Simulation summary

Within DFT-r2SCAN, orthorhombic CuAlGaO4 (Imma) (remark: doubtful: the cells may differ in a second way, such as a distortion that only some of them made, so their differences needn't come from the stated change) is found to have an atomic volume of 9.8 Å³/atom.